Calculated properties

Zn<sub>0.46</sub>In<sub>0.33</sub>Si<sub>0.21</sub>O<sub>1.38</sub> glass; r²SCAN with HSE06's shift (remark: a learned potential made the glass); index of refraction at 633 nm 1.927
Al<sub>0.43</sub>Zr<sub>0.38</sub>Hf<sub>0.19</sub>O<sub>1.78</sub> glass; r²SCAN with HSE06's shift (remark: a learned potential made the glass); calculated Tauc gap 5.38 eV; index of refraction at 633 nm 2.004
Se<sub>0.49</sub>Ge<sub>0.4</sub>Sb<sub>0.11</sub> glass; r²SCAN with HSE06's shift (remark: a learned potential made the glass); index of refraction at 1550 nm 3.504
amorphous Sn69Zn25Ga6 oxide; r²SCAN with HSE06's shift (remark: a learned potential made the glass); index of refraction at 633 nm 2.085
hafnium aluminum zirconium lanthanum oxynitride glass (Hf<sub>0.57</sub>Al<sub>0.23</sub>Zr<sub>0.13</sub>La<sub>0.07</sub>O<sub>1.536</sub>N<sub>0.209</sub>); r²SCAN with HSE06's shift (remark: a learned potential made the glass); calculated Tauc gap 4.22 eV; index of refraction at 633 nm 2.123
Ti<sub>0.61</sub>Zr<sub>0.31</sub>Ta<sub>0.08</sub>O<sub>2.04</sub> glass; r²SCAN with HSE06's shift (remark: a learned potential made the glass); calculated Tauc gap 4.13 eV; index of refraction at 633 nm 2.339
amorphous Si69La12Al10P9 oxide; r²SCAN+rVV10 (remark: a learned potential made the glass); volumetric mass density 2.812 g/cm^3; modulus of elasticity 63.5 GPa; avg. CN of cations 4.33; average nearest-neighbor bond length 1.789 Å; energy of formation ΔE<sub>f</sub> -3.03 eV per atom
amorphous Ge19Si7Se74; r²SCAN+D3 (remark: a learned potential made the glass); per-atom formation energy -0.180 eV per atom
Se<sub>0.67</sub>Sb<sub>0.28</sub>Ge<sub>0.05</sub> glass; r²SCAN+rVV10 (remark: a learned potential made the glass); volumetric mass density 4.971 g/cm^3; modulus of elasticity 19.7 GPa; average nearest-neighbor bond length 2.571 Å; energy of formation ΔE<sub>f</sub> -0.144 eV per atom
Se<sub>0.48</sub>As<sub>0.39</sub>Te<sub>0.13</sub> glass; r²SCAN with HSE06's shift (remark: a learned potential made the glass; this method failed a lab check: Tauc gap, between like materials); calculated Tauc gap 1.25 eV
In<sub>0.78</sub>Si<sub>0.22</sub>O<sub>1.61</sub> glass; r²SCAN with HSE06's shift (remark: a learned potential made the glass); index of refraction at 633 nm 1.982
Sn<sub>0.69</sub>Mg<sub>0.21</sub>In<sub>0.1</sub>O<sub>1.74</sub> glass; r²SCAN with HSE06's shift (remark: a learned potential made the glass); index of refraction at 633 nm 2.026
silicon aluminum oxynitride glass (Si<sub>0.56</sub>Al<sub>0.44</sub>O<sub>0.909</sub>N<sub>0.581</sub>); r2SCAN meta-GGA (remark: a learned potential made the glass); ε(0) 7.30
Te<sub>0.68</sub>Se<sub>0.27</sub>Si<sub>0.05</sub> glass; r²SCAN+rVV10 (remark: a learned potential made the glass); volumetric mass density 5.280 g/cm^3; modulus of elasticity 18.8 GPa; mean coordination number 2.26; average nearest-neighbor bond length 2.674 Å; energy of formation ΔE<sub>f</sub> 0.0449 eV per atom
Al<sub>0.36</sub>Si<sub>0.29</sub>Ge<sub>0.25</sub>Li<sub>0.1</sub>O<sub>1.67</sub> glass; r²SCAN with HSE06's shift (remark: a learned potential made the glass); calculated Tauc gap 5.33 eV; index of refraction at 633 nm 1.581
glassy Hf18.1Al8.3Zr8.3O65.3; r²SCAN+rVV10 (remark: a learned potential made the glass); volumetric mass density 7.250 g/cm^3; modulus of elasticity 152 GPa; avg. CN of cations 6.02; average nearest-neighbor bond length 2.060 Å; energy of formation ΔE<sub>f</sub> -3.58 eV per atom